Simulation summary

Formula, Case, Theory, Remark, Result
Ru(0001) (clean surface), "surface Ru atom (bonded to 9 Ru, and to C of the adsorbate; 0.1 Å above the adsorbate-free surface's top heavy atom; one of 2 alike) beside intact adsorbed CF2, adsorbed at an areal density of 0.99/nm²", RPBE ΔSCF on r2SCAN+rVV10 geometries, "its lab check passed, but had no case like this", "core-level Ru 3d5/2 binding energy (from the Fermi level, calibrated to one measured line) 279.69 eV; core-level Ru 3d5/2 binding-energy shift (relative to the substrate's own line) -0.30 eV"
pristine RuAl (110) facet, "Ru atom (bonded to 4 O, and to 2 Al and 2 Ru of the surface) of intact adsorbed RuO4, adsorbed at an areal density of 1.00/nm²", r2SCAN ΔSCF on r2SCAN+rVV10 geometries, "its lab check passed, but had no case like this; partly dissociated, with a bond stretched by over 18%; its calibration, in a metal, may not carry over; at best metastable, as a reacted form is lower; less sure for a transition metal in a compound", "core-level Ru 3d5/2 binding energy (from the Fermi level, calibrated to one measured line) 279.58 eV"